Simulation summary

formula & symmetry & system & functional & result \\
\hline
Ga4 Ni3 & C2/m & lattice fixed to that of Ni3Al4 & WC & near-Fermi-level density of states (DOS, window half-width ≈ 0.2 eV) 0.491 states/eV per atom \\
ScSn2 & Fd-3m & - & RPBE & near-Fermi-level density of states (DOS, window half-width ≈ 0.2 eV) 1.232 states/eV per atom \\
Mo1 Si6 Ta1 Ti1 & P2 & - & rSCAN & near-Fermi-level density of states (DOS, window half-width ≈ 0.2 eV) 0.305 states/eV per atom \\
Ag5NiSn2 & Pmm2 & - & PW91 & near-Fermi-level density of states (DOS, window half-width ≈ 0.2 eV) 0.333 states/eV per atom \\
Al1 Mo1 N2 & P-3m1 & - & r²SCAN & near-Fermi-level density of states (DOS, window half-width ≈ 0.2 eV) 0.271 states/eV per atom; Fermi-surface average of vF 6.749 10⁵ m/s \\
PtPdGeSi & Pm & - & PW91 & near-Fermi-level density of states (DOS, window half-width ≈ 0.2 eV) 0.280 states/eV per atom \\
ZrTaWSi6 & P2 & -1.5% uniaxial strain along [010] & PBEsol & near-Fermi-level density of states (DOS, window half-width ≈ 0.2 eV) 0.305 states/eV per atom; E_strain 4.650 meV/atom; σ (uniaxial, tension positive) -6.923 GPa \\
δ-HfN & - & - & LDA (VWN) & near-Fermi-level density of states (DOS, window half-width ≈ 0.2 eV) 0.301 states/eV per atom; Fermi-surface average of vF 11.03 10⁵ m/s \\